r2SCAN ΔSCF predicts that an In atom (neighbours O at 2.16, 2.20, 2.21, 2.28 and 2.47 Å; H at 1.73 Å; nearest metal Zn at 2.81 Å; 1.73 Å from the defect) at an O vacancy holding two H (charge 0; as two H on metals; the missing O was bonded to 1 In, 1 Ga and 2 Zn; nearest metals Ga at 1.9 Å, Zn at 2.1 Å, Zn at 3.1 Å, In at 3.3 Å and In at 3.4 Å) in a-InGaZnO4 obtained at a quenching rate of 270 K ps⁻¹ (remark: not checked against measurements; a learned potential made the glass; includes a lasting rearrangement of the glass) has an In 3d core-level shift (CLS) from the mean In binding energy in the pristine film of -0.14 eV.